r2SCAN molecular dynamics run on aluminium oxide (Al2O3), O primary knock-on atom (PKA), corundum structure, bonded to 4 Al, 190-atom cell at 0 K, kicked about 3° off [0001], 49° from pointing at a bonded neighbour, on a line that passes 0.3 Å from the O atom 4.3 Å ahead finished: max. PKA displacement (E_PKA = 11.9 eV) = 1.30 angstrom, max. PKA displacement (E_PKA = 14.3 eV) = 1.45 angstrom, max. PKA displacement (E_PKA = 17.2 eV) = 1.63 angstrom, max. PKA displacement (E_PKA = 20.6 eV) = 1.84 angstrom, max. PKA displacement (E_PKA = 24.8 eV) = 2.17 angstrom, max. PKA displacement (E_PKA = 29.7 eV) = 2.69 angstrom